When Ba₂Sr₂Co₂Fe₂O₉ (P4/mmm) is calculated with DFT (r2SCAN), the atomic volume is 13.6 Å3/atom.